Calculated properties

B at the symmetric Σ9 (221)[1-10] tilt GB in W (bcc), GB solute coverage = 1.11 atoms nm⁻²; PBEsol (remark: the same calculation in r2SCAN missed its lab check); energy change on moving the solute from its most stable bulk W site to the most stable segregation site (negative if bound) -3.55 eV